| Crystal | Symmetry | Case | Theory | Remark | Result |
|---|---|---|---|---|---|
| Si0.5Ge0.5(100)-(2×1), with one H on each dimer atom | - | etch step (*Ge)2(*SiH)Ge(OH) + H2O(g) + H2O(g) → (*Ge)2Ge(OH)2 + *SiH2 + H2O(g) (H2O breaking the Ge-Si dimer bond, with a second H2O as the proton's relay), 1.22 nm² cell | r²SCAN+rVV10 | one random arrangement of the alloy; the saddle covers only part of the step | lower bound on the transition state's imaginary frequency 239 cm-1 |
| the gas-phase reaction SnH3(CF3) → SnH2 + CHF3 | - | - | transition-state theory on CCSD(T)//PBE0-D3(BJ) | not checked against measurements | log10 of the high-pressure rate constant in s⁻¹ (200 °C) -10.8; log10 of the high-pressure rate constant in s⁻¹ (300 °C) -6.5; log10 of the high-pressure rate constant in s⁻¹ (400 °C) -3.5 |
| face-centred cubic Rh(111) contact with a 2-atomic-layer rocksalt-structure TiN(001) interlayer | - | layers named in order from the bottom, domain matching 16:11:16 in surface cells, strain within 1.6%, close-packed rows offset in azimuth by 4° then 4° relative to the preceding layer, two leads crystallographically aligned | PBEsol + Landauer transport | the same calculation in r2SCAN missed its lab check on sharp joins of pure metals; an idealized interface | specific resistance 1.63 fΩ m²; mean electron reflection probability 78.3 %; Landauer conductance per area 0.4806 ×10¹⁵ S/m² |
| gaseous MoCl2(PMe3)2⁻ | - | doublet, anion of: dichlorobis(trimethylphosphine)molybdenum | ωB97X-D3(BJ) | a ground state's spin is unsure | zero-point energy 6.306 eV |
| GaN | P63mc | hexagonal wurtzite, tensile loading parallel to [2-1-10], cell otherwise free to deform | r2SCAN | this method missed its lab check | ideal tensile strength (first peak of the true stress) 39.1 GPa; ratio of the ideal strength to the Young's modulus 0.129 |
| short-circuited metal-insulator-metal stack (metal: Pt(111), insulator: wurtzite Al0.67Sc0.33N(0001)) | - | 12-cation-layer monodomain film, zigzag-chain ordering of the minority cation, abrupt interfaces, face-centered cubic platinum strained to match | r²SCAN+rVV10 | not checked against measurements | out-of-plane polarization in the film's middle as a share of the bulk's 101 % |
| atomic oxygen on Ru(0001) precovered with a monolayer of H at fcc hollow sites | - | 0.99 adsorbates per nm² | rev-vdW-DF2 | not checked against measurements; at best metastable, as a reacted form is lower in r2SCAN+rVV10; a bond of the surface opens | adsorption energy (negative if bound) -4.15 eV; adsorption energy (against half a free O2 molecule) -1.07 eV |
| CuAl2-type AgIn2 | - | - | RPBE | not checked against measurements | ballistic conductance per area (across the (001) plane) 0.714 ×10¹⁵ S/m²; ballistic conductance per area (across the (100) plane) 0.751 ×10¹⁵ S/m²; ballistic conductance per area (across the (110) plane) 0.704 ×10¹⁵ S/m²; ballistic conductance per area (across the (101) plane) 0.705 ×10¹⁵ S/m²; ballistic conductance per area (across the (111) plane) 0.725 ×10¹⁵ S/m²; ballistic conductance per area (mean over all planes) 0.725 ×10¹⁵ S/m² |
| bare W(110) | - | reaction HfCp(NMe2)3 → Hf(C5H5)(NMe2)2* + NMe2* (HfCp(NMe2)3 = (cyclopentadienyl)tris(dimethylamido)hafnium) at a full inhibitor layer of butanoic acid (bound by nPrCOOH → C4H7O* + O* + ½ H2; 4.0 per nm²), 1.48 nm² cell, gas at 10 Pa | transition-state theory on rev-vdW-DF2//r²SCAN+rVV10 | not checked against measurements; from a constrained structure, not a true saddle; the final products' energy is unknown; with estimated vibrations | log10 of the net rate per site in s⁻¹, ignoring competing reactions (150 °C) -37.8; log10 of the net rate per site in s⁻¹, ignoring competing reactions (250 °C) -31.9; log10 of the net rate per site in s⁻¹, ignoring competing reactions (350 °C) -27.9 |
| substitutional Ru at the Al site of the Σ5 (310)[001] symmetric tilt grain boundary in CsCl-type IrAl | - | solute concentration at the boundary of 1 atom/0.85 nm² | PBEsol | not checked against measurements | segregation energy from a substitutional site in bulk IrAl (negative if bound) (most stable site) -1.37 eV |
| one Na atom on free-standing monolayer 1H-WSe2 with a vacancy of one W and three of its Se neighbours (cut from the upper face) | - | at the transition state for passing through | r²SCAN+rVV10 | - | height above the sheet's mid-plane -0.57 Å; Bader charge of Na 0.81 e; Hirshfeld moment of Na 0.01 μB; net spin moment 1 μB; shortest Na-Se distance 2.63 Å; shortest Na-W distance 3.17 Å |
| GaInO4Zn | P2/m | zinc–zinc defect pair (Zn_Ga–Zn_Ga), Ga and Zn ordered in rows, charge +1, spin 3/2, about Cs symmetry, nucleus: O with 3 Zn at 2.00 to 2.01 Å, with the most spin | r²SCAN on HSE06 geometries | - | quadrupole coupling eQVzz/h of ¹⁷O -9.66 MHz; net spin on the atom (in its Voronoi cell) 0.697 electrons |
| Ti_5 on clean α-Al2O3(0001) | - | unreacted with the surface | PBEsol | the same calculation in r2SCAN+rVV10 missed its lab check; a much lower form may have been missed | energy of the heaped or upright form less the flat-lying form 0.65 eV |
| NbPRu | Pnma | r2SCAN-relaxed structure, b < a < c | HSE06 + Boltzmann transport with a constant mean free path | the same calculation in r2SCAN missed its lab check; so anisotropic that a polycrystal's value can lie far from the mean | apparent carrier density from the size of the mean Hall coefficient at 295 K 2.97 ×10²² cm⁻³; Hall mobility at 295 K per nm of mean free path 0.468 cm²/(V s) |
| gas-phase dissociative electron attachment e⁻ + BCl2(OiPr) → BCl2⁻ + OiPr | - | - | CCSD(T)//ωB97X-D3(BJ) | not checked against measurements | thermochemical threshold energy at 0 K 4.53 eV |
| gas-phase dissociative ionization e⁻ + Ti(NMe2)2(OH) → Ti(NMe2)2⁺ + OH + 2 e⁻ | - | - | B2GP-PLYP-D3(BJ)//ωB97X-D3(BJ) | not checked against measurements | thermochemical threshold energy at 0 K 10.97 eV |
| reaction Al(CH3)(Cp)* → Al(CH3)* + (Cp)* on Al-terminated θ-CuAl2(001) | - | - | harmonic transition-state theory on RPBE//rev-vdW-DF2 | a bond is so stretched that an adsorbate may be little more than its pieces | log10 of the forward rate constant in s⁻¹ (200 °C) 12.4; log10 of the forward rate constant in s⁻¹ (300 °C) 12.4; log10 of the forward rate constant in s⁻¹ (400 °C) 12.3 |
| cleavage of the Si(OH)-Si bond beneath the dimer of the H-capped Si9 cage model of Si(100) by OH⁻ in water | - | 3 extra explicit H2O, [etchant] = 1 M, associative pathway | ωB97M-V/SMD//B3LYP-D4 | this method missed its lab check | Gibbs energy barrier at 25 °C (largest rise from the reactants or any minimum reached first) 51.8 kJ/mol; log10 of the Eyring rate per bond in s⁻¹ (25 °C, 1 mol/L of etchant) 3.7; log10 of the second-order Eyring rate constant per bond in L mol⁻¹ s⁻¹ (25 °C, dilute limit) 6.8 |
| reaction NH2* + O* → NH* + OH* on Al-terminated γ-TiAl(110) | - | - | harmonic transition-state theory on rev-vdW-DF2 | this method missed its lab check on barriers; the saddle has no imaginary mode on a rigid slab; a lower minimum lies just before the saddle | log10 of the forward rate constant in s⁻¹ (200 °C, per site at unit coverages) 2.6; log10 of the forward rate constant in s⁻¹ (300 °C, per site at unit coverages) 4.4; log10 of the forward rate constant in s⁻¹ (400 °C, per site at unit coverages) 5.6 |
| amorphous In-Ga-Zn oxide (In:Ga:Zn = 2:1:1) | - | O atom (bonded to 3 In and 1 Zn; 3.50 Å from the defect) (the higher in shift of 2 such) at an O vacancy (charge 0; the missing O was bonded to 2 In and 1 Ga; nearest metals Ga at 1.6 Å, In at 1.7 Å, In at 2.2 Å, Zn at 3.8 Å and In at 3.9 Å) | r2SCAN | not checked against measurements; a learned potential made the glass; with the core hole its sign may differ | initial-state O 1s binding-energy shift (relative to its element's mean in the defect-free film) 0.18 eV; initial-state O 1s binding-energy shift (relative to the same atom without the defect) -0.06 eV |
| a-InZnO (In:Zn = 1:3) | - | H atom (neighbours Zn at 1.85 Å (which has 4 O), Zn at 1.98 Å (4 O), In at 2.35 Å (5 O); nearest O at 2.22 and 2.36 Å) with the most spin in its sphere at interstitial H (charge 0; as H on metal; nearest metals Zn at 1.8 Å, Zn at 2.0 Å, In at 2.3 Å, In at 3.0 Å and Zn at 3.1 Å) | HSE06 on r²SCAN geometries | a learned potential made the glass; the structure isn't a minimum in HSE06; this form is never the stable one in HSE06 | net s spin on the atom (in its PAW sphere) 0.248 electrons |
| amorphous Al2O3 on amorphous SiO2 | - | O vacancy (charge 0; 0.5 Å into the amorphous SiO2 from the interface; nearest its centre are Si at 1.3 Å, Al at 1.5 Å and O at 2.5 Å) in a stack | PBEsol on HSE06 geometries | atoms' shifts narrowly missed their lab check; one small model of the interface | initial-state Si 2p binding-energy shift caused by the defect (one atom 1.3 Å from the defect's centre) -0.04 eV; initial-state Al 2p binding-energy shift caused by the defect (one atom 1.5 Å from the defect's centre) 0.43 eV; initial-state O 1s binding-energy shift caused by the defect (one atom 2.5 Å from the defect's centre, the lower in value of 2 sorts there) -0.04 eV; initial-state O 1s binding-energy shift caused by the defect (one atom 2.5 Å from the defect's centre, the higher in value of 2 sorts there) 0.25 eV; initial-state O 1s binding-energy shift caused by the defect (one atom 2.6 Å from the defect's centre, the 3rd highest in value of 3 sorts there) -0.22 eV; initial-state O 1s binding-energy shift caused by the defect (one atom 2.6 Å from the defect's centre, the 2nd highest in value of 3 sorts there) -0.10 eV |
| a free-standing (111) film of 5 cation layers cut from polar orthorhombic (Pca21) Hf0.5Zr0.5O2 | - | polar axis c, Hf and Zr in alternate planes, at +1.5% biaxial strain, bare | r²SCAN+rVV10 | not checked against measurements | spacing between cation layers 1 and 2 (counted from the polarization's positive face) 2.867 Å; spacing between cation layers 2 and 3 (counted from the polarization's positive face) 2.922 Å; spacing between cation layers 3 and 4 (counted from the polarization's positive face) 2.909 Å; spacing between cation layers 4 and 5 (counted from the polarization's positive face) 2.896 Å |
| IrCl3 + Si2H6 → Ir(SiH3)Cl2 + SiH3Cl (silylation, gas phase) | - | - | ωB97M-V//ωB97X-D3(BJ) | not checked against measurements; strong spin-orbit coupling is left out | reaction enthalpy at 298 K -186.9 kJ/mol; Gibbs energy of reaction at 100 °C and 1 bar -188.4 kJ/mol; Gibbs energy of reaction at 200 °C and 1 bar -188.5 kJ/mol; Gibbs energy of reaction at 300 °C and 1 bar -188.4 kJ/mol; Gibbs energy of reaction at 400 °C and 1 bar -188.3 kJ/mol |